Calculated properties

formula  method  remark  activation enthalpy at 298 K (one step, from separated reactants) [kJ/mol]
gas-phase reaction SiMe3(OEt) + NH3 → SiMe3(NH2) + EtOH  ωB97M(2)//PBE0-D3(BJ)  not checked against measurements; the barrier from the reactants' complex may be much higher  146.6